Computed values

LaPtSbO6 (space group P-31m) | LC-ωPBE (remark: doubtful: it includes the strain energy of another functional's geometry) | energy relative to the P312 order: 58.59 meV/atom